Formula  Case  Functional  Remark  Result
reaction Ru(C6H6)(chd)* → Ru(chd)* + C6H6* on Ru(10-15)  chd: 1,3-cyclohexadiene  rev-vdW-DF2  this method puts whole depositions too far uphill  reaction energy (each species adsorbed separately) -1.95 eV
the reaction Ti(NH)Cl2* → TiCl2* + NH* on N/Ti-terminated TiN(100)  -  r²SCAN+rVV10//rev-vdW-DF2  this method puts whole depositions too far uphill  reaction energy (each species adsorbed separately) 1.88 eV
Si(100)-(2×1), with one Cl on each dimer atom  etch step (*Si)GeCl3 + *Si-Cl → *Si-*Si + GeCl4(g), where the two that stay were already bonded before the step (GeCl4 leaving, with a neighbour's Cl; once the site has reacted with 2 Cl2; Ge in place of the reacting Si atom), 1.18 nm² cell  HSE06-D3(BJ)//r²SCAN+rVV10  not checked against measurements; includes the strain of a crowded layer  reaction energy (to the separated products, at the best site found) -0.05 eV; reaction energy (to the adsorbed products, before desorption) -0.27 eV
MoO(OH)* + H* → MoO* + H2O* on Mo(110)  -  optB88-vdW//rev-vdW-DF2  this method puts whole depositions too far uphill  reaction energy (each species adsorbed separately) 1.62 eV
H-passivated Si(001)-(2×1) with one Ge atom immediately below the reaction site  reaction H* + H* → H2(g) (recombinative desorption) at neighbouring atoms of two dimers in one row (Si-H and Si-H), 2.36 nm² cell  rev-vdW-DF2//r²SCAN+rVV10  not checked against measurements  reaction energy (to the separated products) 2.25 eV; reaction energy (to the adsorbed products, before desorption) 2.16 eV; desorption energy of the gaseous product 0.09 eV
the reaction SiCl4* → SiCl3* + Cl* on Si-terminated NbSi2(10-12)  -  r²SCAN+rVV10//rev-vdW-DF2  not checked against measurements  reaction energy (each species adsorbed separately) -1.10 eV
densified SiO2 glass  reaction Si-O + H2O → Si-OH + H-O of one molecule with one Si-O bond, at one 1.64 Å bond picked for a low product, with the attacked Si bonded to 4 O, and the leaving O to 2 Si at an angle of 123° to the bond  PBE0-D3(BJ) on r²SCAN+rVV10 geometries  the same calculation in r2SCAN+rVV10 missed its lab check on reaction energies; the glass is a bond-switching model  reaction energy (from the free gas and the empty glass, negative if favourable) -0.86 eV
hydroxylated (-111) surface of monoclinic HfO2, bearing 2.3 terminal and 2.3 bridging OH groups per square nanometre  reaction O-H* + HfBr4 → O-HfBr3* + HBr (first ligand exchange), 1.31 nm² cell  rev-vdW-DF2//r²SCAN+rVV10  not checked against measurements; other bonds change too  reaction energy (from the separated reactants to the separated products) -1.49 eV; reaction energy (from the separated reactants to the adsorbed products, before desorption) -2.06 eV; desorption energy of the gaseous product 0.58 eV